Calculated properties

the reaction Ru(CH3)Cp(CO)2* → Ru(CH3)Cp(CO)* + CO* on Ru(0001) precovered with 10.1 O per nm² (1.59 nm² cell) was studied in r²SCAN+rVV10//rev-vdW-DF2 (remark: the same calculation in rev-vdW-DF2 missed its lab check on clean surfaces' barriers), where its activation barrier relative to the adsorbed reactant equals 0.16 eV, its transition-state energy relative to the gas-phase reactant equals -1.67 eV and its difference in gas-referenced transition-state energy between the covered and clean surfaces (covered − clean) equals 1.46 eV.

the reaction Ru(acac)3* → Ru(CH3C(O)CC(CH3)O)(acac)2* + H* on Al-terminated RuAl(100) precovered with 2.5 CH3 per nm² (1.61 nm² cell, acac: acetylacetonate) was studied in r²SCAN+rVV10//rev-vdW-DF2 (remark: the same calculation in rev-vdW-DF2 missed its lab check on clean surfaces' barriers), where its activation barrier relative to the adsorbed reactant equals 2.21 eV and its difference in gas-referenced transition-state energy between the covered and clean surfaces (covered − clean) equals -0.30 eV.

Within r²SCAN+rVV10//rev-vdW-DF2, surface reaction Ti(C6H6)2* → Ti(C6H6)* + C6H6* over Si-terminated C54-phase TiSi2(111) pre-covered by 8.8 Si atoms per square nanometre (1.82 nm² cell) (remark: the same calculation in rev-vdW-DF2 missed its lab check on clean surfaces' barriers; the search may have missed a lower arrangement of the layer; DFT didn't follow the whole path) is found to have an activation barrier relative to the adsorbed reactant of 0.84 eV and a transition-state energy relative to the gas-phase reactant of -1.41 eV.

Within optB88-vdW//rev-vdW-DF2, the reaction Mo(acac)3* → Mo(CH3C(O)CC(CH3)O)(acac)2* + H* on Mo(110) precovered with 14.3 Zn per nm² (1.75 nm² cell, acac: acetylacetonate) (remark: the same calculation in rev-vdW-DF2 missed its lab check on clean surfaces' barriers) is found to have an activation barrier relative to the adsorbed reactant of 1.74 eV and a transition-state energy relative to the gas-phase reactant of 0.85 eV.

the reaction SiH3N(CH3)2* → N(CH3)2* + SiH3* on Ru/Si-terminated CsCl-type RuSi(110) precovered with 4.1 N(CH3)2 per nm² (0.97 nm² cell) was studied in rev-vdW-DF2 (remark: this method missed its lab check on clean surfaces' barriers; the surface itself rearranges; the layer rearranges into a higher form than its reference, and a lower one may exist; a pose with a barely broken bond is lower; an adsorbed state may be short-lived; the saddle has no imaginary mode on a rigid slab; further bonds break past the saddle), where its activation barrier relative to the adsorbed reactant equals 1.74 eV.

Ir(acac)(CO)2* → Ir(acac)(CO)* + CO* (acac = acetylacetonate) on Ir(211) with a preadsorbed CH3 layer of 6.6 per nm² (1.82 nm² cell, acac: acetylacetonate) was studied in rev-vdW-DF2 (remark: this method missed its lab check on clean surfaces' barriers), where its activation barrier relative to the adsorbed reactant equals 0.08 eV, its transition-state energy relative to the gas-phase reactant equals -1.39 eV and its difference in gas-referenced transition-state energy between the covered and clean surfaces (covered − clean) equals 2.94 eV.

the reaction Rh(EtCp)(chd)* → Rh(cyclo[C(CHCH3)CHCHCHCH])(chd)* + H* on Rh(111) precovered with 7.6 CO per nm² (1.57 nm² cell, chd: 1,3-cyclohexadiene) was studied in rev-vdW-DF2 (remark: this method missed its lab check on clean surfaces' barriers), where its activation barrier relative to the adsorbed reactant equals 0.43 eV and its difference in gas-referenced transition-state energy between the covered and clean surfaces (covered − clean) equals -0.54 eV.

Within RPBE//rev-vdW-DF2, CH3NH2* dissociation to CH3* + NH2* on Ni2Al3(10-11)-Al is found to have an activation barrier relative to the adsorbed reactant of 1.61 eV and a transition-state energy relative to the gas-phase reactant of 0.80 eV.

Within r²SCAN+rVV10//rev-vdW-DF2, the Si3H8* → SiH3SiH2SiH2* + H* step on the Si-terminated RhSi(011) slab (MnP prototype, axes b < a < c) (remark: the same calculation in rev-vdW-DF2 missed its lab check; it probably has a faster way to split) is found to have an activation barrier relative to the adsorbed reactant of 0.01 eV and a transition-state energy relative to the gas-phase reactant of -1.34 eV.

Within RPBE//rev-vdW-DF2, AlHI2* → AlHI* + I*, Al/Cu-terminated θ-CuAl2(101) is found to have an activation barrier relative to the adsorbed reactant of 0.01 eV and a transition-state energy relative to the gas-phase reactant of -0.87 eV.

Within RPBE//rev-vdW-DF2, *CH2NH2 → *CH2NH + *H over Pt(111) is found to have an activation barrier relative to the adsorbed reactant of 1.32 eV.

the cleavage of CH2NCH2* into CH2NCH* and H* on Al/Cu-terminated η2-CuAl(001) (setting with b shortest and a longest) was studied in optB88-vdW//rev-vdW-DF2 (remark: the same calculation in rev-vdW-DF2 missed its lab check; only an estimate, as no saddle converged), where its activation barrier relative to the adsorbed reactant equals 0.97 eV.